With r2SCAN meta-GGA, we obtain for the Yb-Ga compound YbGa in Pm3̄m, no. 221 an optical reflectivity R at 450 nm of 60 %, an optical reflectivity R at 550 nm of 53 %, an optical reflectivity R at 633 nm of 49 % and an optical reflectivity R at 650 nm of 49 %.
Calculations on Pt3In2Ge in Cmcm with r2SCAN meta-GGA yield an optical reflectivity R at 450 nm of 51 %, an optical reflectivity R at 550 nm of 55 %, an optical reflectivity R at 633 nm of 59 % and an optical reflectivity R at 650 nm of 59 %.
Calculations on the Co-Ir compound Co₃Ir₂ in R3̄m, no. 166 with r2SCAN meta-GGA yield an optical reflectivity R at 450 nm of 63 %, an optical reflectivity R at 550 nm of 66 %, an optical reflectivity R at 633 nm of 70 % and an optical reflectivity R at 650 nm of 71 %.
With r²SCAN+rVV10, we obtain for Ba₂Pt₂Sb (barium platinum antimonide) in C2/c, no. 15 an optical reflectivity R at 450 nm of 41 %, an optical reflectivity R at 550 nm of 42 %, an optical reflectivity R at 633 nm of 48 % and an optical reflectivity R at 650 nm of 48 %.
With r2SCAN meta-GGA, we obtain for ScRhPdSb (scandium rhodium palladium antimonide) in F4̄3m, no. 216 an optical reflectivity R at 450 nm of 43 %, an optical reflectivity R at 550 nm of 38 %, an optical reflectivity R at 633 nm of 42 % and an optical reflectivity R at 650 nm of 45 %.
Calculations on Ta4C2PS in P-6m2 with r2SCAN meta-GGA yield an optical reflectivity R at 450 nm of 45 %, an optical reflectivity R at 550 nm of 51 %, an optical reflectivity R at 633 nm of 59 % and an optical reflectivity R at 650 nm of 61 %.
With r2SCAN meta-GGA, we obtain for the Ni-Ag-Al compound NiAgAl₂ in P4/mmm, no. 123 an optical reflectivity R at 450 nm of 59 %, an optical reflectivity R at 550 nm of 53 %, an optical reflectivity R at 633 nm of 55 % and an optical reflectivity R at 650 nm of 55 %.
With r2SCAN meta-GGA, we obtain for the Cu-Zn-In compound Cu₈ZnIn₃ in R3m, no. 160 an optical reflectivity R at 450 nm of 68 %, an optical reflectivity R at 550 nm of 67 %, an optical reflectivity R at 633 nm of 72 % and an optical reflectivity R at 650 nm of 73 %.
Calculations on the La-Ir compound La₄Ir₃ in C2/m, no. 12 with r2SCAN meta-GGA yield an optical reflectivity R at 450 nm of 44 %, an optical reflectivity R at 550 nm of 44 %, an optical reflectivity R at 633 nm of 43 % and an optical reflectivity R at 650 nm of 43 %.
Calculations on the Sr-La-Y-Co compound SrLa₂YCo in P4/mmm, no. 123 with r2SCAN meta-GGA yield an optical reflectivity R at 450 nm of 57 %, an optical reflectivity R at 550 nm of 56 %, an optical reflectivity R at 633 nm of 49 % and an optical reflectivity R at 650 nm of 49 %.
Calculations on the Mo-Cr-Ir compound MoCrIr₂ in P4/mmm, no. 123 with r2SCAN meta-GGA yield an optical reflectivity R at 450 nm of 59 %, an optical reflectivity R at 550 nm of 63 %, an optical reflectivity R at 633 nm of 64 % and an optical reflectivity R at 650 nm of 64 %.
With r2SCAN meta-GGA, we obtain for Hf2Be17 in P63/mmc an optical reflectivity R at 450 nm of 53 %, an optical reflectivity R at 550 nm of 49 %, an optical reflectivity R at 633 nm of 52 % and an optical reflectivity R at 650 nm of 52 %.
With r2SCAN meta-GGA, we obtain for Ni₂AuTe₃ (nickel gold telluride) in P3̄m1, no. 164 an optical reflectivity R at 450 nm of 57 %, an optical reflectivity R at 550 nm of 60 %, an optical reflectivity R at 633 nm of 63 % and an optical reflectivity R at 650 nm of 63 %.
Calculations on La₈As₃PS₄ in R3̄m, no. 166 with r²SCAN+rVV10 yield an optical reflectivity R at 450 nm of 28 %, an optical reflectivity R at 550 nm of 25 %, an optical reflectivity R at 633 nm of 16 % and an optical reflectivity R at 650 nm of 14 %.
Calculations on the Eu-Y-Tl compound EuYTl₂ in P4/mmm, no. 123 with r2SCAN meta-GGA yield an optical reflectivity R at 450 nm of 59 %, an optical reflectivity R at 550 nm of 63 %, an optical reflectivity R at 633 nm of 62 % and an optical reflectivity R at 650 nm of 61 %.
Calculations on CuAl₆Si₂ (copper aluminum silicide) in P6̄2m, no. 189 with r2SCAN meta-GGA yield an optical reflectivity R at 450 nm of 77 %, an optical reflectivity R at 550 nm of 71 %, an optical reflectivity R at 633 nm of 72 % and an optical reflectivity R at 650 nm of 72 %.